{"formula": "tetragonal ordered KI0.5Cl0.5", "sg": "P4/mmm", "xc": "LAK", "E_mix (ref. KCl and KI, both Fm-3m) [meV per atom]": 67.17}